Simulation summary

Task: estimate the HSE06 ΔSCF on r2SCAN geometries result for C on N's site next to a vacancy of N in BN (F-43m) (charge +2, atom: B with 1 C at 1.48 Å and 2 N at 1.49 Å, 1.5 Å from the defect) (remark: such values missed their lab check, which had only other elements).
Answer: change in boron 1s binding energy from its perfect-crystal value 0.29 eV

Q: What does HSE06 ΔSCF on r2SCAN+rVV10 geometries give for a B atom (in B2H5; bonded to 3 H and B, and to Si of the surface) of the adsorbed product of the step Si-H* + B2H6 → Si-B2H5* + H2 on H-terminated Si(100)-(2×1) (one H per dimer atom) (coverage 0.85 per nm²) (remark: not checked against measurements; the product may have lower forms; less sure, as electrons probably drifted into a level that the hole pulls down)?
A: The B 1s core-level shift (CLS) from the line of B with bonds to 4 H and to B in gas-phase B2H6 is -2.14 eV.

Q: What does HSE06 ΔSCF on r2SCAN geometries give for the Sn-B pair (Sn_Si–B_Si) in alpha-quartz SiO2 (charge -1, atom: B with 4 O at 1.46 to 1.48 Å, part of the defect) (remark: such values missed their lab check, which had only other elements)?
A: The B 1s core-level binding energy shift relative to substitutional B on the Si site in charge state -1 is -0.21 eV.

Task: estimate the HSE06 ΔSCF on r2SCAN+rVV10 geometries result for a B atom (bonded to 3 C, and to N of the surface) of intact adsorbed BMe3 on (0001) surface of β-Si3N4 with NH2 and NH coverages of 6.0 and 6.0 nm⁻² (coverage 0.67 per nm²) (remark: not checked against measurements).
Answer: core-level B 1s binding-energy shift (relative to B bonded to 3 C in gaseous BMe3) -3.79 eV

Q: What does r2SCAN ΔSCF give for the vacancy-B pair (V_C–B_C) in 4H-SiC (4H polytype, charge -1, on the C site with 4 Si at 1.89 Å, atom: B with 4 Si at 1.92 to 1.99 Å, part of the defect) (remark: such values missed their lab check, which had only other elements)?
A: The B 1s core-level binding energy shift relative to substitutional B on the Si site in charge state -1 is -3.43 eV, the initial-state contribution to the B 1s core-level shift relative to substitutional B on the Si site in charge state -1 is -3.07 eV and the core-hole screening contribution to the B 1s binding-energy shift with respect to substitutional B_Si with charge -1 is -0.36 eV.

Q: What does PBEsol ΔSCF on r2SCAN+rVV10 geometries give for a B atom (in B2H6; bonded to 3 H, and to Ge of the surface) of reacted B2H6 (rearranged) on p(2×2) asymmetric-dimer reconstruction of clean Ge(100) (coverage 0.78 per nm²) (remark: not checked against measurements; other products may be lower)?
A: The B 1s core-level shift (CLS) from the line of B with bonds to 4 H and to B in gas-phase B2H6 is -3.65 eV.

Q: What does PBEsol ΔSCF on r2SCAN+rVV10 geometries give for a B atom (in B2H6; bonded to 3 H, and to O of the surface) of reacted B2H6 (rearranged) on amorphous Al2O3 with 7.2 OH groups/nm² (coverage 0.90 per nm²) (remark: not checked against measurements; one small patch, and a learned potential made the glass; the surface is metastable, as it has a lower form; other products may be lower)?
A: The B 1s core-level shift (CLS) from the line of B with bonds to 4 H and to B in gas-phase B2H6 is -1.36 eV.

Task: estimate the RPBE ΔSCF on r2SCAN+rVV10 geometries result for a B atom (bonded to 3 H, and to 3 Cu of the surface) of intact adsorbed BH3 on adsorbate-free Cu(111) (coverage 1.14 per nm²) (remark: not checked against measurements).
Answer: B 1s CLS relative to B coordinated to 3 H in an isolated BH3 molecule, with the pre-adsorption surface work function added -5.40 eV

Task: estimate the RPBE ΔSCF on r2SCAN+rVV10 geometries result for a B atom (bonded to 3 Cl, and to Si of the surface) of intact adsorbed BCl3 on pristine (010) facet of Pnma NiSi (smallest lattice constant b) (coverage 0.89 per nm²) (remark: not checked against measurements; the thin slab distorts; the surface is metastable, as it has a lower form; at best metastable, as a reacted form is lower).
Answer: B 1s CLS relative to B coordinated to 3 Cl in an isolated BCl3 molecule, with the pre-adsorption surface work function added -3.91 eV

Q: What does r2SCAN ΔSCF give for B on Al's site next to C on N's site in wurtzite AlN (P63mc) (charge -1, atom: B with 1 C at 1.63 Å and 3 N at 1.69 to 1.74 Å, part of the defect) (remark: such values missed their lab check, which had only other elements)?
A: The B 1s core-level binding energy shift relative to substitutional B on the Al site in charge state 0 is -1.47 eV, the initial-state contribution to the B 1s core-level shift relative to substitutional B on the Al site in charge state 0 is -1.31 eV and the core-hole screening contribution to the B 1s binding-energy shift with respect to substitutional B_Al with charge 0 is -0.16 eV.